At the HSE06 level, a two-dimensional crystal of GeSe (+1.5% biaxial strain in its plane) shows an ionisation energy of 5.04 eV.
According to r2SCAN, a two-dimensional crystal of Se4SnZr (+1.2% biaxial strain in its plane) has an ionisation energy of 6.27 eV.
At the PBE0@PBE level, a two-dimensional crystal of BiS3Sb (+2.4% biaxial strain in its plane) shows an ionisation energy of 7.13 eV.
At the HSEsol level, a sheet of WMoS4 (remark: doubtful: the step to a band edge, which was taken from another method's bands, may not hold here) shows an ionisation energy of 6.15 eV.